Calculated properties

formula; system; theory; remark; result
amorphous SiO₂ after drying, with 1.4 free OH/nm² and exposed, strained Si centers; C atom (bonded to 2 O and C) of intact adsorbed tBuCOOH, surface coverage 0.69 nm⁻²; HSE06 ΔSCF on r2SCAN+rVV10 geometries; "not checked against measurements; one small patch, and a learned potential made the glass; the surface is metastable, as it has a lower form; at best metastable, as a reacted form is lower; less sure, as electrons probably drifted into a level that the hole pulls down"; core-level C 1s binding-energy shift (relative to C bonded to 2 O and C in gaseous tBuCOOH) 1.22 eV
amine-functionalized monoclinic HfO₂(001) bearing 3.8 bridging NH₂ and 3.8 bridging OH groups per square nanometer; "C atom (in C3H9Si; bonded to 3 H and Si; one of 3 alike) of reacted SiMe3Cl (split into C3H9Si (on N) and Cl (on Hf)), surface coverage 0.95 nm⁻²"; HSE06 ΔSCF on r2SCAN+rVV10 geometries; "not checked against measurements; the surface is metastable, as it has a lower form; other products may be lower"; C 1s core-level shift with respect to C bound to 3 H and Si in gaseous trimethylchlorosilane -1.05 eV
bare amorphous InGaZnO4; C atom (bonded to O and 2 C, and to O of the surface) of intact adsorbed hexafluoroacetylacetone (enol), coverage 0.86 per nm²; r2SCAN ΔSCF on r2SCAN+rVV10 geometries; "not checked against measurements; one small patch, and a learned potential made the glass; at best metastable, as a reacted form is lower; a bond of the surface opens"; "C 1s core-level shift (CLS) with respect to the C atom of the free Hhfac molecule that is bonded to O and 2 C and lies 1.31, 1.36 and 1.52 Å from its heavy neighbours 0.26 eV; initial-state part of the C 1s shift (relative to C bonded to O and 2 C in gaseous Hhfac, 1.31, 1.36 and 1.52 Å from its heavy neighbours) 1.14 eV; final-state (screening) part of the C 1s shift (relative to C bonded to O and 2 C in gaseous Hhfac, 1.31, 1.36 and 1.52 Å from its heavy neighbours) -0.88 eV"
RuAl(110) (clean surface); "C atom (bonded to H and 2 C, and to Ru of the surface; one of 4 alike) of intact adsorbed benzotriazole, surface coverage 1.00 nm⁻²"; RPBE ΔSCF on r2SCAN+rVV10 geometries; not checked against measurements; core-level C 1s binding-energy shift (relative to C bonded to H and 2 C in gaseous benzotriazole, 1.38 and 1.40 Å from its heavy neighbours, after adding the adsorbate-free surface's work function) -1.45 eV